Q: What does DFT-r2SCAN give for Ta3GeB in Cmcm?
A: The volume-specific absorption cross-section σ_abs/V of a small sphere in H₂O (400–700 nm) is 13 μm²/μm³ and the volume-specific absorption cross-section σ_abs/V of a small sphere in H₂O (700–1350 nm) is 4.3 μm²/μm³.

Q: What does DFT-r2SCAN give for Ru4Ir3 in P6_3/m?
A: The volume-specific absorption cross-section σ_abs/V of a small sphere in H₂O (400–700 nm) is 6.0 μm²/μm³ and the volume-specific absorption cross-section σ_abs/V of a small sphere in H₂O (700–1350 nm) is 3.0 μm²/μm³.

Q: What does DFT-r2SCAN give for La2Au3Si3 in Pmmn?
A: The volume-specific absorption cross-section σ_abs/V of a small sphere in H₂O (400–700 nm) is 15 μm²/μm³ and the volume-specific absorption cross-section σ_abs/V of a small sphere in H₂O (700–1350 nm) is 6.4 μm²/μm³.

Task: estimate the DFT-r2SCAN result for BaMgPtGe2 in I-4m2.
Answer: volume-specific absorption cross-section σ_abs/V of a small sphere in H₂O (400–700 nm) 18 μm²/μm³ and volume-specific absorption cross-section σ_abs/V of a small sphere in H₂O (700–1350 nm) 9.9 μm²/μm³

Q: What does DFT-r2SCAN give for Zr2Si2TeS in P4mm?
A: The volume-specific absorption cross-section σ_abs/V of a small sphere in H₂O (400–700 nm) is 11 μm²/μm³ and the volume-specific absorption cross-section σ_abs/V of a small sphere in H₂O (700–1350 nm) is 6.8 μm²/μm³.

Task: estimate the DFT-r2SCAN result for Y3PtSi3 in C2/m.
Answer: volume-specific absorption cross-section σ_abs/V of a small sphere in H₂O (400–700 nm) 14 μm²/μm³ and volume-specific absorption cross-section σ_abs/V of a small sphere in H₂O (700–1350 nm) 7.4 μm²/μm³

Q: What does DFT-r2SCAN give for CaIrIn6 in P4/mmm?
A: The volume-specific absorption cross-section σ_abs/V of a small sphere in H₂O (400–700 nm) is 13 μm²/μm³ and the volume-specific absorption cross-section σ_abs/V of a small sphere in H₂O (700–1350 nm) is 6.4 μm²/μm³.

Q: What does DFT-r2SCAN give for W4Mo3 in C2/m?
A: The volume-specific absorption cross-section σ_abs/V of a small sphere in H₂O (400–700 nm) is 9.6 μm²/μm³ and the volume-specific absorption cross-section σ_abs/V of a small sphere in H₂O (700–1350 nm) is 5.1 μm²/μm³.

Q: What does DFT-r2SCAN give for Ca3Zn8 in Immm?
A: The volume-specific absorption cross-section σ_abs/V of a small sphere in H₂O (400–700 nm) is 31 μm²/μm³ and the volume-specific absorption cross-section σ_abs/V of a small sphere in H₂O (700–1350 nm) is 2.9 μm²/μm³.

Q: What does DFT-r2SCAN give for Sc3Ni2IrAl3 in P-62m?
A: The volume-specific absorption cross-section σ_abs/V of a small sphere in H₂O (400–700 nm) is 18 μm²/μm³ and the volume-specific absorption cross-section σ_abs/V of a small sphere in H₂O (700–1350 nm) is 6.6 μm²/μm³.

Task: estimate the DFT-r2SCAN result for Sr2PtZn3Ga4 in P-4m2.
Answer: volume-specific absorption cross-section σ_abs/V of a small sphere in H₂O (400–700 nm) 22 μm²/μm³ and volume-specific absorption cross-section σ_abs/V of a small sphere in H₂O (700–1350 nm) 4.6 μm²/μm³

Q: What does DFT-r2SCAN give for MgHfNiRh in F-43m?
A: The volume-specific absorption cross-section σ_abs/V of a small sphere in H₂O (400–700 nm) is 18 μm²/μm³ and the volume-specific absorption cross-section σ_abs/V of a small sphere in H₂O (700–1350 nm) is 8.8 μm²/μm³.

Task: estimate the DFT-r2SCAN result for Sr2Mg2Au in C2/c.
Answer: volume-specific absorption cross-section σ_abs/V of a small sphere in H₂O (400–700 nm) 35 μm²/μm³ and volume-specific absorption cross-section σ_abs/V of a small sphere in H₂O (700–1350 nm) 5.3 μm²/μm³

Task: estimate the r²SCAN+rVV10 result for PaHICl in R3m.
Answer: volume-specific absorption cross-section σ_abs/V of a small sphere in H₂O (400–700 nm) 3.5 μm²/μm³ and volume-specific absorption cross-section σ_abs/V of a small sphere in H₂O (700–1350 nm) 13 μm²/μm³

Q: What does DFT-r2SCAN give for Sc4GeAsS2 in P2/m?
A: The volume-specific absorption cross-section σ_abs/V of a small sphere in H₂O (400–700 nm) is 16 μm²/μm³ and the volume-specific absorption cross-section σ_abs/V of a small sphere in H₂O (700–1350 nm) is 8.3 μm²/μm³.

Task: estimate the DFT-r2SCAN result for V4Ir2CN in P-3m1.
Answer: volume-specific absorption cross-section σ_abs/V of a small sphere in H₂O (400–700 nm) 9.5 μm²/μm³ and volume-specific absorption cross-section σ_abs/V of a small sphere in H₂O (700–1350 nm) 3.1 μm²/μm³

Task: estimate the DFT-r2SCAN result for SrCaRh4 in F-43m.
Answer: volume-specific absorption cross-section σ_abs/V of a small sphere in H₂O (400–700 nm) 20 μm²/μm³ and volume-specific absorption cross-section σ_abs/V of a small sphere in H₂O (700–1350 nm) 2.9 μm²/μm³

Q: What does DFT-r2SCAN give for Sr2Rh4InGa3 in P-4m2?
A: The volume-specific absorption cross-section σ_abs/V of a small sphere in H₂O (400–700 nm) is 23 μm²/μm³ and the volume-specific absorption cross-section σ_abs/V of a small sphere in H₂O (700–1350 nm) is 5.1 μm²/μm³.

Task: estimate the DFT-r2SCAN result for Ca3Ga3Al in C2/m.
Answer: volume-specific absorption cross-section σ_abs/V of a small sphere in H₂O (400–700 nm) 17 μm²/μm³ and volume-specific absorption cross-section σ_abs/V of a small sphere in H₂O (700–1350 nm) 5.9 μm²/μm³

Task: estimate the DFT-r2SCAN result for YRu2SiP in I4mm.
Answer: volume-specific absorption cross-section σ_abs/V of a small sphere in H₂O (400–700 nm) 17 μm²/μm³ and volume-specific absorption cross-section σ_abs/V of a small sphere in H₂O (700–1350 nm) 7.3 μm²/μm³

Task: estimate the DFT-r2SCAN result for Hf3Zr2Al in Cmmm.
Answer: volume-specific absorption cross-section σ_abs/V of a small sphere in H₂O (400–700 nm) 15 μm²/μm³ and volume-specific absorption cross-section σ_abs/V of a small sphere in H₂O (700–1350 nm) 4.2 μm²/μm³

Task: estimate the DFT-r2SCAN result for Mg2Ag2Ga3 in C2/m.
Answer: volume-specific absorption cross-section σ_abs/V of a small sphere in H₂O (400–700 nm) 9.6 μm²/μm³ and volume-specific absorption cross-section σ_abs/V of a small sphere in H₂O (700–1350 nm) 3.3 μm²/μm³

Q: What does DFT-r2SCAN give for FeB-type YPt in Pnma?
A: The volume-specific absorption cross-section σ_abs/V of a small sphere in H₂O (400–700 nm) is 15 μm²/μm³ and the volume-specific absorption cross-section σ_abs/V of a small sphere in H₂O (700–1350 nm) is 7.1 μm²/μm³.

Task: estimate the DFT-r2SCAN result for TaNi9Ge2 in P4/mmm.
Answer: volume-specific absorption cross-section σ_abs/V of a small sphere in H₂O (400–700 nm) 13 μm²/μm³ and volume-specific absorption cross-section σ_abs/V of a small sphere in H₂O (700–1350 nm) 2.5 μm²/μm³

Q: What does DFT-r2SCAN give for SrLaAuGe in F-43m?
A: The volume-specific absorption cross-section σ_abs/V of a small sphere in H₂O (400–700 nm) is 20 μm²/μm³ and the volume-specific absorption cross-section σ_abs/V of a small sphere in H₂O (700–1350 nm) is 5.7 μm²/μm³.

Q: What does DFT-r2SCAN give for CuAg12Au3 in P4/mmm?
A: The volume-specific absorption cross-section σ_abs/V of a small sphere in H₂O (400–700 nm) is 43 μm²/μm³ and the volume-specific absorption cross-section σ_abs/V of a small sphere in H₂O (700–1350 nm) is 0.51 μm²/μm³.

Task: estimate the DFT-r2SCAN result for YTh3P4 in Pm-3m.
Answer: volume-specific absorption cross-section σ_abs/V of a small sphere in H₂O (400–700 nm) 8.6 μm²/μm³ and volume-specific absorption cross-section σ_abs/V of a small sphere in H₂O (700–1350 nm) 22 μm²/μm³

Task: estimate the r²SCAN+rVV10 result for Ba3SiO in Pm-3m.
Answer: volume-specific absorption cross-section σ_abs/V of a small sphere in H₂O (400–700 nm) 18 μm²/μm³ and volume-specific absorption cross-section σ_abs/V of a small sphere in H₂O (700–1350 nm) 5.6 μm²/μm³

Task: estimate the r²SCAN+rVV10 result for Ca3LaTe4 in Cmmm.
Answer: volume-specific absorption cross-section σ_abs/V of a small sphere in H₂O (400–700 nm) 1.9 μm²/μm³ and volume-specific absorption cross-section σ_abs/V of a small sphere in H₂O (700–1350 nm) 11 μm²/μm³

Q: What does DFT-r2SCAN give for LuCdSn in I4/mmm?
A: The volume-specific absorption cross-section σ_abs/V of a small sphere in H₂O (400–700 nm) is 12 μm²/μm³ and the volume-specific absorption cross-section σ_abs/V of a small sphere in H₂O (700–1350 nm) is 6.0 μm²/μm³.

Task: estimate the DFT-r2SCAN result for CrMn2Ni9 in P4/mmm.
Answer: volume-specific absorption cross-section σ_abs/V of a small sphere in H₂O (400–700 nm) 9.9 μm²/μm³ and volume-specific absorption cross-section σ_abs/V of a small sphere in H₂O (700–1350 nm) 5.0 μm²/μm³

Q: What does DFT-r2SCAN give for Sc6PtAs2Se3 in C2/m?
A: The volume-specific absorption cross-section σ_abs/V of a small sphere in H₂O (400–700 nm) is 14 μm²/μm³ and the volume-specific absorption cross-section σ_abs/V of a small sphere in H₂O (700–1350 nm) is 12 μm²/μm³.